Simulation summary

compound; symmetry; functional; result
GdOF; P4/nmm; r2SCAN; "electric field gradient Vzz at Gd 6.98 ×10²¹ V/m²; quadrupole asymmetry parameter for gadolinium 0.00; unsigned quadrupole coupling constant (QCC) of Gd 214 MHz; highest pure quadrupole resonance frequency of gadolinium 107 MHz; electric field gradient Vzz at O 0.151 ×10²¹ V/m²; quadrupole asymmetry parameter for oxygen 0.00"
Na2AgPS4; Pmn21; r2SCAN; conduction-band effective mass 1.20 m_0
Fr3Hg2Cl2F5; I4/mmm; r2SCAN+rVV10; "ab-plane effective electron mass 0.51 m_0; electron effective mass along the c axis 0.37 m_0"
ZrNi4Cd; F-43m; r2SCAN; V/N 13.3 Å3/atom
MnPtPaO6; C2/c; r2SCAN; "avg. Bader charge (Mn) 1.86 e; avg. Bader charge (Pt) 1.55 e; avg. Bader charge (Pa) 2.94 e; avg. Bader charge (O) -1.06 e"
NbNi6Te2; I4mm; r2SCAN; "avg. Bader charge (Nb) 1.29 e; avg. Bader charge (Ni) -0.18 e; avg. Bader charge (Te) -0.10 e"
BaBi(SeO3)2Cl; Cmc21; HSE06; computed energy band gap 5.04 eV
TmSc2Cu; Pnma; r2SCAN; avg. Bader charge (Cu) -2.60 e